We ran r2SCAN meta-GGA on platinum(IV) fluoride (PtF₄) [Fdd2, no. 43] and found that its energy spacing of the two uppermost valence bands is 0.05 eV.
When BaSr₂Al₂As₄ [C2/m, no. 12] is calculated with r2SCAN+rVV10, the energy spacing of the two uppermost valence bands is 0.40 eV.
When PbAsF₅ [P1, no. 1] is calculated with r2SCAN meta-GGA, the energy spacing of the two uppermost valence bands is 0.45 eV.
We ran r2SCAN+rVV10 on SrSn₅Se₆ [C2/m, no. 12] and found that its energy spacing of the two uppermost valence bands is 0.49 eV.
We ran r2SCAN meta-GGA on Heusler Ba₂HgSn and found that its energy spacing of the two uppermost valence bands is 0.52 eV.
We ran r2SCAN meta-GGA on Li₃ScF₆ [P3̄c1, no. 165] and found that its energy spacing of the two uppermost valence bands is 0.00 eV.
When C₉H₁₄N₄O₃ [Pc, no. 7] is calculated with r2SCAN+rVV10, the energy spacing of the two uppermost valence bands is 0.00 eV.
We ran r2SCAN+rVV10 on C₂H₁₂O₄S [P2₁/c, no. 14] and found that its energy spacing of the two uppermost valence bands is 0.00 eV.
When CsTlSiF₆ [P312, no. 149] is calculated with r2SCAN meta-GGA, the energy spacing of the two uppermost valence bands is 1.03 eV.
We ran r2SCAN meta-GGA on M'-type terbium orthotantalate and found that its energy spacing of the two uppermost valence bands is 0.11 eV.
We ran r2SCAN+rVV10 on K₂NaH₂IO₆·4H₂O [P1̄, no. 2] and found that its energy spacing of the two uppermost valence bands is 0.00 eV.
We ran r2SCAN meta-GGA on lanthanum tetraphosphate (La₂P₄O₁₃) [C222₁, no. 20] and found that its energy spacing of the two uppermost valence bands is 0.00 eV.